First-principles data

Q: What does HSE06 hybrid DFT give for a (0001)-oriented MoRu2 surface (P63/mmc) (19.6 Å film)?
A: The WF is 4.5 eV.

Task: estimate the DFT-LDA result for a (111)-oriented L12 UPb3 surface (10.9 Å film) (remark: not the ground state; doubtful).
Answer: WF 4.1 eV

Q: What does r2SCAN meta-GGA give for a (110) thin film of WIr (about 8 Å thick ({100} on the underlying cubic axes))?
A: The WF is 4.9 eV.

Q: What does DFT (PBEsol) give for a (11-20)-oriented Ir2CoAl surface (P3m1) (5.4 Å film)?
A: The WF is 4.7 eV.

Q: What does DFT (PBEsol) give for a (101) thin film of La2PdGa10 (about 13 Å thick (on the ordered crystal's own axes), with Al for the outermost Ga)?
A: The WF is 4.1 eV.

Task: estimate the r2SCAN meta-GGA result for a (11-20)-oriented GaAlAs2 surface (P-3m1) (9.4 Å film) (remark: doubtful: the cell's symmetry or starting geometry may have kept it from a lower structure).
Answer: WF 5.4 eV

Q: What does r2SCAN meta-GGA give for a (100) film of RhPt5 (about 10 Å thick)?
A: The WF is 5.6 eV.

Q: What does DFT (PBEsol) give for the (110) surface of LaCoPdP2 (P4/nmm) (4.1 Å film)?
A: The WF is 3.5 eV.

Task: estimate the HSE06 hybrid DFT result for a (001)-oriented Nb5Ru6Pd surface (Immm) (19.1 Å film).
Answer: WF 4.6 eV

Q: What does r2SCAN meta-GGA give for a (110)-oriented AuZn4Ga surface (P4/mmm) (9.7 Å film)?
A: The WF is 4.3 eV.

Q: What does DFT (PBEsol) give for a (110)-oriented Fe3Al5 surface (P4/mmm) (8.3 Å film)?
A: The WF is 4.6 eV.

Q: What does r2SCAN meta-GGA give for a (0001)-oriented Cu3Sn surface (P63/mmc) (8.5 Å film) (remark: doubtful)?
A: The WF is 4.6 eV.

Q: What does vdW-DF3-opt1 give for a (001) film of InSn2 (about 7 Å thick, with Pb for the outermost Sn)?
A: The WF is 3.8 eV.

Task: estimate the SOGGA result for a (10-10)-oriented Sr2CaAg3 surface (P-3m1) (9.3 Å film).
Answer: WF 2.7 eV

Task: estimate the DFT (PBEsol) result for a (110)-oriented Li2ZnSi surface (F-43m) (4.2 Å film).
Answer: WF 3.2 eV

Q: What does MS0 give for a (100)-oriented HfNbAu surface (P4/nmm) (8.5 Å film)?
A: The WF is 3.8 eV.

Task: estimate the DFT-LDA result for a (100) film of FeNi4 (about 7 Å thick ({211} on the underlying cubic axes)).
Answer: WF 5.2 eV

Task: estimate the DFT (PBEsol) result for a (100)-oriented Au13Cu2 surface (P-1) (9.9 Å film).
Answer: WF 5.1 eV

Task: estimate the r2SCAN meta-GGA result for a (110)-oriented Nb2CrRuN2 surface (P4mm) (8.5 Å film).
Answer: WF 3.7 eV

Task: estimate the HSE03 result for a (110)-oriented Sc4PdAg3 surface (P4/mmm) (9.4 Å film).
Answer: WF 3.5 eV

Task: estimate the r2SCAN meta-GGA result for a (11-20)-oriented Co3Ag3Cu surface (R3m) (4.0 Å film).
Answer: WF 4.2 eV

Task: estimate the r2SCAN+SOC result for the (110) surface of TaRhAl2 (P4/mmm) (12.4 Å film).
Answer: WF 4.5 eV

Q: What does DFT (PBEsol) give for the (11-20) surface of 3R-CaGe2 (R-3m) (3.9 Å film)?
A: The WF is 3.2 eV.

Q: What does TM give for the (010) surface of VCoNi2Si5 (Imm2) (7.6 Å film)?
A: The WF is 4.8 eV.

Q: What does AM05 give for a (11-20)-oriented Hf4ZnAlN2 surface (P-6m2) (4.8 Å film)?
A: The WF is 3.1 eV.

Task: estimate the r2SCAN meta-GGA result for the (110) surface of Sn5Te6 (C2/m) (6.2 Å film).
Answer: WF 4.6 eV

Task: estimate the WC result for the (11-20) surface of W2MoCrN4 (P-6m2) (5.6 Å film).
Answer: WF 4.1 eV

Q: What does HSE06 hybrid DFT give for the (110) surface of Heusler NbCo2Al (Fm-3m) (4.2 Å film) (remark: doubtful)?
A: The WF is 4.6 eV.

Task: estimate the HSE06 hybrid DFT result for a (001)-oriented Sc3SeS2 surface (Immm) (5.6 Å film).
Answer: WF 2.7 eV

Q: What does DFT (PBEsol) give for a (001)-oriented TiTaB3 surface (Cmcm) (7.7 Å film)?
A: The WF is 4.3 eV.

Task: estimate the rev-vdW-DF2 result for a (100)-oriented VMoRu surface (P4/nmm) (7.5 Å film).
Answer: WF 4.2 eV

Q: What does r2SCAN meta-GGA give for the (100) surface of BaAu2GaGe (P4/nmm) (6.9 Å film)?
A: The WF is 3.4 eV.